DFT results

r²SCAN run on tetragonal Ag3BaSi in P4/nmm, no. 129 (remark: metallic, and in good metals electrons carry most of the heat) finished: bulk over shear modulus = 2.77, longitudinal sound speed = 3.61 km/s, transverse sound speed = 1.78 km/s, mean sound speed = 2.00 km/s, Debye temperature = 209 K, minimum lattice thermal conductivity = 0.49 W/(m K)
r²SCAN run on GeSi in P-3m1 finished: bulk over shear modulus = 1.35, longitudinal sound speed = 6.54 km/s, transverse sound speed = 3.99 km/s, mean sound speed = 4.41 km/s, Debye temperature = 473 K, minimum lattice thermal conductivity = 1.0 W/(m K)